We ran r2SCAN+D3(BJ)-ATM on orthorhombic ScVO3 (space group Pnma) ([010] axis strained by +1%, remaining dimensions unchanged) and found that its maximum local spin moment is 1.599 μ_B. When CsAuMnTe2 (space group Cmme) (spins up-up-down) is calculated with LDA+U, the maximum local spin moment is 4.493 μ_B and the energy relative to the ferromagnetically initialized state is -63.17 meV per Mn atom. When monoclinic HgMnH6 (space group C2/m) is calculated with HSE06, the maximum local spin moment is 3.299 μ_B. We ran PBEsol on orthorhombic Nb2WCo5Ni4 (space group Pmm2) (remark: doubtful) and found that its maximum local spin moment is 0.111 μ_B. We ran r2SCAN0 on triclinic C12H36Cl12O6S6Tc3 (space group P-1) and found that its maximum local spin moment is 2.593 μ_B. We ran SCAN+rVV10 on C8H12Cl4N4O2V2 (space group P-1) (at 0.5 GPa) and found that its maximum local spin moment is 1.007 μ_B. Measurements on Mn2N (orthorhombic, Pbcn) find an ordered moment of 1.6 μB (for Mn, 120 K). We ran AM05 on trigonal Mn2N (space group P-31m) (magnetic moments in a 120° arrangement) and found that its maximum local spin moment is 1.540 μ_B. We ran PBEsol on tetragonal Mn3FeNi4 (space group I4/mmm) and found that its maximum local spin moment is 3.264 μ_B. We ran HSE06 on tetragonal Lu2Mn2O3Se2 (space group I4/mmm) (remark: not the ground state) and found that its maximum local spin moment is 4.040 μ_B. When monoclinic MnAsS4 (space group C2/m) (magnetic ordering: 120° spiral) is calculated with HSE06, the maximum local spin moment is 3.138 μ_B. When triclinic ReTe2Cl12 (space group P-1) (ε_[001] = +2.4%, uniaxial) is calculated with rev-vdW-DF2, the maximum local spin moment is 2.190 μ_B, the E_strained − E_unstrained is 0.566 meV atom⁻¹ and the uniaxial stress (tension positive) is 0.427 GPa. When trigonal Li14Mn2O9 (space group P-3) (+2% (0001) biaxial strain) is calculated with HISS, the maximum local spin moment is 4.135 μ_B, the E_strained − E_unstrained is 3.371 meV atom⁻¹ and the avg. in-plane stress (+ = tension) is 2.848 GPa.